{"compound": "clean (110) surface of tungsten", "system": "surface W atom (bonded to 10 W, and to F of the adsorbate; 0.1 Å above the adsorbate-free surface's top heavy atom; one of 3 alike) beside intact adsorbed SiF4, surface coverage 0.88 nm⁻²", "method": "r2SCAN+rVV10", "remark": "partly dissociated, with a bond stretched by over 18%; at best metastable, as a reacted form is lower", "min. W-W bond distance [Å]": 2.70, "longest W–W bond [Å]": 3.21, "W(surface)-F(adsorbate) bond distance [Å]": 2.12}